MoAsP (space group Pmn21)
functional: r2SCAN
highest zone-center phonon frequency of the computed cell: 450.2 cm⁻¹
energy of mixing ΔE_mix (reference states: MoAs₂ and MoP₂, both in space group P6̄m2): 10.86 meV/atom

ordered SrPdSb₀.₂₅As₀.₇₅ (space group Imm2)
functional: PBEsol
highest zone-center phonon frequency of the computed cell: 258.7 cm⁻¹
energy of mixing ΔE_mix (reference states: SrPdSb and SrPdAs, both in space group P63/mmc): 7.343 meV/atom

ordered Zn₀.₇₅Hg₀.₂₅Se (space group Amm2)
functional: r2SCAN
highest zone-center phonon frequency of the computed cell: 219.4 cm⁻¹
energy of mixing ΔE_mix (reference states: HgSe and ZnSe, both in space group P42/mnm): 20.11 meV/atom

CeZrPd2Sb2 (space group C2/m), +1.5% uniaxial strain along [11-20]
functional: SevenNet-l3i5 (machine-learned potential)
highest zone-center phonon frequency of the computed cell: 169.2 cm⁻¹
energy difference ΔE with respect to the unstrained lattice: 1.432 meV/atom
uniaxial normal stress (compression negative): 1.381 GPa

Li₂MgBrCl₃ (space group Amm2)
functional: r2SCAN
highest zone-center phonon frequency of the computed cell: 368.9 cm⁻¹
energy of mixing ΔE_mix (reference states: Li₂MgBr₄ and Li₂MgCl₄, both in space group Cmmm): 6.298 meV/atom

Sr₂Ti₂SnO₈ (space group C2/m)
functional: PBEsol
highest zone-center phonon frequency of the computed cell: 665.0 cm⁻¹

BSiGeP (space group Cc)
functional: HSE06
highest zone-center phonon frequency of the computed cell: 771.9 cm⁻¹
energy of mixing ΔE_mix (reference states: BSi₂P and BGe₂P, both in space group I4̄2d): 0.852 meV/atom

ordered Hg₀.₅Zn₀.₅Se₀.₇₅Te₀.₂₅ (space group C2)
functional: PBEsol
highest zone-center phonon frequency of the computed cell: 214.1 cm⁻¹